Q: What does r2SCAN give for an H on metal at an O vacancy holding two H (charge 0) in amorphous mixed oxide of indium, gallium and zinc in the atomic proportions 3:1:1 (remark: such values missed their lab check, which had only other elements; a learned potential made the glass; some sites aren't minima in HSE06; some sites include a lasting rearrangement of the glass)?
A: The average absolute value of C_Q(²H) across 16 sites is 0.064 MHz, the min abs(C_Q) for ²H over 16 sites is 0.048 MHz, the highest absolute value of C_Q(²H) across 16 sites is 0.086 MHz, the standard deviation (1σ) of the magnitude of the ²H quadrupolar coupling constant C_Q over 16 sites is 0.011 MHz, the mean magnitude of the nuclear quadrupole coupling constant C_Q of ²H over the 3 sites bonded to 1 In and 1 Ga is 0.076 MHz and the mean magnitude of the nuclear quadrupole coupling constant C_Q of ²H over the 6 sites bonded to 1 In and 1 Zn is 0.062 MHz.